Simulation summary

| Crystal | Space group | Case | Theory | Result |
|---|---|---|---|---|
| Pb$_2$SnSTe$_2$ | No. 156 | - | HISS | volume 31 A^3/atom |
| Ta3NbAs4O4 | P1 | - | MACE-MPA-0 (machine-learned potential) | lowest q = 0 optical phonon frequency ν$_{opt}$ (minus sign if imaginary) 65.92 1/cm |
| Pb$_2$C | No. 119 | - | OFR2 | formation energy 1.0 eV atom⁻¹ |
| La$_2$CP$_3$ | No. 44 | - | r2SCAN | volume 21 A^3/atom |
| Ba$_3$Mg$_2$CdO$_6$ | No. 5 | - | optPBE-vdW | volume 18 A^3/atom |
| SnSi$_3$ | No. 166 | (0001) plane strained biaxially by +3% | r2SCAN | lowest q = 0 optical phonon frequency ν$_{opt}$ (minus sign if imaginary) 52.81 1/cm |
| Ta$_2$Pt$_3$ | No. 139 | - | r2SCAN | lowest q = 0 optical phonon frequency ν$_{opt}$ (minus sign if imaginary) 40.65 1/cm |
| BaTiN2 | I-42d, tetragonal | external pressure of 20 GPa | r2SCAN | static dielectric constant 17 |